Calculated properties

(101) surface of α-cristobalite SiO2 with a single-silanol density of 4.9 nm⁻², O atom (in C4H12NO3Si; bonded to O and Si) of the adsorbed product of the step O-SiH2(NHtBu)* + O3 → O-SiH(NHtBu)(OOOH)* (earlier: SiH2(NHtBu)2 binds at O-H and loses NHtBu as tBuNH2), surface coverage 0.61 nm⁻²
functional: r2SCAN ΔSCF on r2SCAN+rVV10 geometries
remark: its lab check passed, but had no case like this; the product may have lower forms; less sure, as electrons probably drifted into a level that the hole pulls down
core-level O 1s binding energy (from the vacuum level of the adsorbate-free surface, calibrated to one measured line): 538.78 eV
core-level O 1s binding-energy shift (relative to the substrate's own line): 0.81 eV
final-state (screening) part of the O 1s shift (relative to the substrate's own line): -0.44 eV

gas-phase dissociation Co(CO)(NO)(py) → Co(NO)(py) + CO, py: pyridine
functional: B2GP-PLYP-D3(BJ)//ωB97X-D3(BJ)
remark: not checked against measurements; the double hybrid and the other functionals disagree
bond dissociation energy at 0 K: -3.50 eV

solid La(hmds)(C5Me5)2, molecular crystal, space group P-3, Z = 6 in the primitive cell
functional: r2SCAN-D4//rev-vdW-DF2
remark: the same calculation in rev-vdW-DF2 missed its lab check on differences between like compounds
static sublimation energy (no vibrations): 129.8 kJ/mol
sublimation enthalpy at 298 K (estimated as the static energy minus 2RT): 124.9 kJ/mol
D4 dispersion part of the static sublimation energy: 96.5 kJ/mol

gas-phase conversion of Al(CH3O)2Cl to Al(CH3O)3 via protonolysis by CH3OH with release of HCl
functional: collision-limit rate theory on ωB97M-V//ωB97X-D3(BJ)
remark: this method missed its lab check on rates; no saddle was found, and the real rate may be far lower
log10 of an upper bound on the reaction probability per collision (100 °C, high-pressure limit): -4.6
log10 of an upper bound on the reaction probability per collision (200 °C, high-pressure limit): -3.9
log10 of an upper bound on the reaction probability per collision (300 °C, high-pressure limit): -3.4
log10 of an upper bound on the reaction probability per collision (400 °C, high-pressure limit): -3.1

amorphous In-Zn-O with In:Zn = 1:1, Zn atom (neighbours O at 1.86, 1.94 and 1.95 Å; nearest metal In at 2.90 Å; 2.14 Å from the defect) at an O vacancy with one H 2.7 Å away (charge 0; as H on metal; the missing O was bonded to 2 In and 1 Zn; the metals nearest to the vacant site are In at 1.7 Å, Zn at 2.1 Å, In at 2.2 Å, In at 3.1 Å and Zn at 3.7 Å)
functional: DFT-r2SCAN
remark: a learned potential made the glass; this form is never the stable one in HSE06
net s spin on the atom (in its PAW sphere): 0.004 electrons
net p spin on the atom (in its PAW sphere): 0.014 electrons
net d spin on the atom (in its PAW sphere): 0.017 electrons

tetragonal titanium trialuminide (space group #139), He_i migration, at the highest-energy saddle point for 3D diffusion, He coordinated by 2 Ti and 4 Al
functional: DFT-r2SCAN
vibrational energy ħω of He in the fixed host (lower of two modes across the path): 48 meV
vibrational energy ħω of He in the fixed host (higher of two modes across the path): 51 meV

polar orthorhombic ZrO2 doped with 3.12% Sr (cation-site basis) with both compensating (1.56%) and uncompensated (3.12%) vacancies on the O sites, zero stress, single Zr31SrO61 SQS, single domain, axis 1 ∥ long axis, axis 3 ∥ P (fluorite reference)
functional: DFT-PBEsol
remark: not checked against measurements
piezoelectric constant e33: -1.79 C/m²
piezoelectric constant e31: -0.97 C/m²
piezoelectric constant e32: -1.64 C/m²
piezoelectric constant e15: -0.14 C/m²
piezoelectric constant e24: 0.71 C/m²

ZrO2 with the monoclinic P21/c structure, Al acceptors on 12.5% of the cation sublattice, O-site vacancies (3.12%) providing charge compensation, Zr28Al4O62 SQS supercell, one configuration, matched to the polar phase's (001) plane at 0% biaxial strain, own lowest-energy orientation
functional: r2SCAN+rVV10
volume per cation site: 34.17 Å³
mean in-plane stress (positive if tensile): 1.6 GPa

clean Ta(110) surface, surface Ta atom (bonded to 10 Ta, and to Cl of the adsorbate; level with the adsorbate-free surface's top heavy atom; one of 6 alike) beside intact adsorbed HfCl4, surface coverage 0.81 nm⁻²
functional: r2SCAN+rVV10
remark: partly dissociated, with a bond stretched by over 18%
shortest bond length Ta-Ta: 2.79 Å
longest bond length Ta-Ta: 3.37 Å
bond length Ta-Cl (to the adsorbate): 2.69 Å

hexagonal titanium silicon carbide (space group #194), vacancy-assisted Fe migration, on the Si sublattice, in a pair with one Si vacancy
functional: optB86b-vdW on r2SCAN geometries
remark: not checked against measurements
solute-vacancy binding energy (positive if they attract): -0.01 eV

wurtzite GaN co-doped with Ca (16.7% of cation sites) and Nb (8.33% of cation sites), zero stress, single Ga36Ca8Nb4N48 SQS, lowest-energy unconstrained switching path found, 48 f.u. reversed
functional: DFT-r2SCAN
remark: not checked against measurements
switching barrier: 80.7 meV per formula unit

O vacancy with added 2 H near the interface of SiO2 on Si(001) (model 3), 5.6 Å from interface 1 on the amorphous SiO2 side
functional: DFT-HSE06
remark: one site in one model; the passivant doesn't stay bonded at the defect; its rebonding leaves an atom further out short of a bond; the defect moves or rebonds away from this site
net spin moment (charge state +4): 0.00 μB

amorphous In-Zn-O with In:Zn = 1:5, O atom (of a hydroxyl; neighbours Zn at 1.99 Å (which has 5 O), Zn at 2.03 Å (4 O), Zn at 2.15 Å (5 O); H at 0.967 Å; 0.97 Å from the defect) at interstitial H (charge +1; as a hydroxyl; nearest metals Zn at 2.2 Å, Zn at 2.3 Å, Zn at 2.5 Å, Zn at 2.8 Å and Zn at 2.9 Å)
functional: LAK ΔSCF on r2SCAN geometries
remark: a learned potential made the glass; without the cell's charged background, about 0.2 eV higher per unit of positive charge
core-level O 1s binding-energy shift (relative to its element's mean in the defect-free film): 1.81 eV

3.12 cat.% Sr-doped tetragonal Hf0.5Zr0.5O2 (P42/nmc) with 1.56% compensating plus 1.56% uncompensated vacancies on the O sites, fully relaxed, single Zr16Hf15SrO62 SQS
functional: DFT (LDA)
remark: the same calculation in r2SCAN+rVV10 missed its lab check; the tetragonal cell is distorted, and is tetragonal only on average; linear only in small fields
mean static permittivity (at fixed strain): 32.9
lowest principal static permittivity (at fixed strain): 25.9
middle principal static permittivity (at fixed strain): 32.1
highest principal static permittivity (at fixed strain): 40.7

amorphous In-Zn-O with In:Zn = 1:2, O atom (bonded to 1 In and 4 Zn; 3.18 Å from the defect) at an O vacancy (charge +2; the missing O was bonded to 2 In and 2 Zn; nearest metals In at 2.2 Å, Zn at 2.2 Å, In at 2.3 Å, Zn at 2.8 Å and Zn at 3.4 Å)
functional: LAK on r2SCAN geometries
remark: such values missed their lab check; a learned potential made the glass
quadrupole coupling C_Q of ¹⁷O: -1.69 MHz

the reaction SiH2Cl2* → SiHCl2* + H* on Si-terminated MnP-type RhSi(011) (axes b < a < c) precovered with 12.6 Si per nm², 1.58 nm² cell
functional: optB88-vdW//rev-vdW-DF2
remark: not checked against measurements; the search may have missed a lower arrangement of the layer
reaction energy (each species adsorbed separately): -0.74 eV

amorphous HfO2 surface at a coverage of 6.7 OH per nm², Cl atom (in Cl2Hf; bonded to Hf; accepting an H bond from O) of the adsorbed product of the step O-H* + O-HfCl3* → (O)2HfCl2* + HCl (earlier: HfCl4 binds at O-H and loses Cl as HCl), surface coverage 0.84 nm⁻²
functional: HSE06 ΔSCF on r2SCAN+rVV10 geometries
remark: not checked against measurements; one small patch, and a learned potential made the glass; the product may have lower forms
core-level Cl 2p3/2 binding-energy shift (relative to Cl bonded to Hf in gaseous HfCl4): -3.11 eV

α-Al2O3 (space group R-3c), Zn on Al's site next to interstitial H, net spin 0 μB at charge 0 and 1 μB at charge -1, in a metastable form at charge 0
functional: DD-r2SCAN + one-dimensional multiphonon theory with HSE06 coupling
remark: one charge is never the lowest (negative U); one vibration describes it poorly; from an extrapolated curve; such values missed their lab check badly, and real capture can be far faster
direct multiphonon capture cross-section at 300 K (electron capture at charge 0): 9.8e-17 cm²

a-InGaZnO (In:Ga:Zn = 2:1:1), O atom (neighbours Ga at 1.82 Å (which has 4 O), Zn at 1.92 Å (4 O), In at 2.06 Å (5 O)), quenched, defect-free, sample ID 7, 1 eV broadening applied, energy calibrant: measured ZnO peak
functional: LAK with a full core hole on r2SCAN geometries
remark: not checked against measurements; a learned potential made the glass
peak cross-section of the O K-edge absorption (1st of 4 peaks): 1.26 Mb
peak cross-section of the O K-edge absorption (2nd of 4 peaks): 0.99 Mb
peak cross-section of the O K-edge absorption (3rd of 4 peaks): 0.54 Mb
peak cross-section of the O K-edge absorption (4th of 4 peaks): 0.37 Mb

Ca,Ta-codoped polar orthorhombic Hf0.5Zr0.5O2 (Pca2₁) with 6.25% Ca and 12.5% Ta on the cation sites, no applied stress, one quasirandom Hf13Zr13Ta4Ca2O64 supercell, single-domain homogeneous reversal by way of the T phase (P4_2/nmc)
functional: DFT-PBEsol
remark: the same calculation in r2SCAN+rVV10 missed its lab check; the tetragonal structure is distorted; real films switch at far lower fields
intrinsic coercive field from the path's steepest slope (forward): 12.5 MV/cm
intrinsic coercive field from the path's steepest slope (backward): 11.5 MV/cm

gas-phase ion-pair formation e⁻ + SeCl(SMe) → SeCl⁻ + SMe⁺ (rearranged) + e⁻
functional: PBE0-D3(BJ)//ωB97X-D3(BJ)
remark: not checked against measurements
thermochemical threshold energy at 0 K: 8.14 eV

reaction Rh(cod)(Cp)* → Rh(cod)* + (Cp)* on Rh(211) precovered with 1.1 (Cp) per nm², 1.78 nm² cell, cod: 1,5-cyclooctadiene
functional: r2SCAN+rVV10//rev-vdW-DF2
remark: the same calculation in rev-vdW-DF2 missed its lab check on clean surfaces' barriers; an adsorbate's ring lies on the surface, and has nearly left its metal; the slab's lower magnetic state isn't used
activation barrier from the adsorbed reactant: 0.36 eV

tetragonal MgZnSe2 (space group #115), Mo interstitial defect (Mo_i), atomically ordered alloy
functional: DFT-HSE06
distance from the Mo atom to its nearest neighbour, Se (charge +3): 2.69 Å
distance from the Mo atom to its nearest neighbour, Se (charge +2): 2.64 Å
distance from the Mo atom to its nearest neighbour, Zn (charge +1): 2.60 Å
distance from the Mo atom to its nearest neighbour, Zn (charge 0): 2.57 Å
distance from the Mo atom to its nearest neighbour, Zn (charge -1): 2.52 Å

amorphous Ga-Zn-O with Ga:Zn = 2:1, O atom (bonded to 2 Ga and 2 Zn; 3.02 Å from the defect) at an O vacancy (charge +2; the missing O was bonded to 2 Ga and 1 Zn; nearest metals Ga at 2.0 Å, Ga at 2.3 Å, Zn at 2.5 Å, Ga at 3.1 Å and Ga at 3.4 Å)
functional: DFT-r2SCAN
remark: not checked against measurements; a learned potential made the glass; includes a lasting rearrangement of the glass; without the cell's charged background, about 0.2 eV higher per unit of positive charge; with the core hole its sign may differ
initial-state O 1s binding-energy shift (relative to its element's mean in the defect-free film): 0.29 eV
initial-state O 1s binding-energy shift (relative to the same atom without the defect): 0.37 eV

the reaction Ti(CH3CH(CH3)O)* + H* → Ti* + CH3CH(CH3)OH* on Si/Ti-terminated Ti5Si3(0001)
functional: r2SCAN+rVV10//rev-vdW-DF2
remark: the same calculation in rev-vdW-DF2 missed its lab check; run without spin, with rev-vdW-DF2's change with spin added; the program warned about an electronic state; the saddle is only one stage's, and another may be higher; DFT didn't follow the whole path
activation barrier from the separately adsorbed reactants: 2.67 eV

bare Au(111) surface, ordered monolayer of the phosphonic acid C12H24F3O3P (R-PO(OH)2 → RPO3H* + ½ H2, R = 12,12,12-trifluorododecyl), 4.58 × 10¹⁴ molecules/cm², 1 per cell
functional: optB88-vdW on rev-vdW-DF2 geometries
remark: this kind of calculation missed its lab check; such changes were mostly too negative; noisy by about 0.05 eV; without the herringbone reconstruction
change in work function on coating: 0.36 eV

amorphous Ga-Zn-O with Ga:Zn = 1:5, O atom (bonded to 4 Zn; 3.42 Å from the defect) at interstitial H (charge +1; as a hydroxyl; nearest metals Zn at 2.3 Å, Zn at 2.4 Å, Zn at 2.4 Å, Ga at 2.6 Å and Zn at 3.1 Å)
functional: DFT-r2SCAN
remark: such values missed their lab check; a learned potential made the glass; includes a lasting rearrangement of the glass
quadrupole coupling C_Q of ¹⁷O: -1.74 MHz
field-gradient asymmetry η: 0.78

Ga2O3 with an amorphous structure, O atom (bonded to 3 Ga at 1.77 to 1.95 Å), quenched sample no. 8, free of defects
functional: HSE06 on r2SCAN geometries
remark: such values missed their lab check; a learned potential made the glass
quadrupole coupling C_Q of ¹⁷O: 5.64 MHz

AlN(0001), with three F for every four top Al atoms, surface Al atom (bonded to 3 N, and to O of the adsorbate; 1.7 Å below the adsorbate-free surface's top heavy atom) beside intact adsorbed EtOH, coverage 1.00 per nm²
functional: PBEsol ΔSCF on r2SCAN+rVV10 geometries
remark: its lab check passed, but had no case like this; the slab has an unscreened polarization field; the slab's own field lowers the top's lines by roughly 0.55 eV against the substrate's; a bond of the surface opens
core-level Al 2p3/2 binding-energy shift (relative to the substrate's own line): 0.27 eV

amorphous In-Ga-Zn oxide (In:Ga:Zn = 2:3:1), O atom (bonded to 2 Ga and 2 Zn at 1.85 to 2.19 Å), defect-free, quenched sample 4
functional: HSE06 on r2SCAN geometries
remark: such values missed their lab check; a learned potential made the glass
quadrupole coupling C_Q of ¹⁷O: -2.18 MHz

reaction CoCp2* → Co(cyclo[CCHCHCHCH])(Cp)* + H* on Co/Si-terminated CoSi(100) precovered with 14.1 Si per nm², lateral cell area: 1.56 nm²
functional: harmonic transition-state theory on optB88-vdW//rev-vdW-DF2
remark: the same calculation in rev-vdW-DF2 missed its lab check on clean surfaces' barriers; may be too fast, as any rise to the separated fragments isn't counted
log10 of the forward rate constant in s⁻¹ (200 °C): 7.5
log10 of the forward rate constant in s⁻¹ (300 °C): 8.4
log10 of the forward rate constant in s⁻¹ (400 °C): 9.0
log10 of the reaction probability per collision from the gas (300 °C): -0.2

the reaction Ru(C2H5)Cp(CO)2* → Ru(C2H5)Cp(CO)* + CO* on Ru(0001) precovered with 10.1 O per nm², 1.59 nm² cell
functional: optB88-vdW//rev-vdW-DF2
remark: the same calculation in rev-vdW-DF2 missed its lab check on clean surfaces' barriers; any barrier to entering the layer is left out
energy of the transition state relative to the gas-phase reactant: -1.12 eV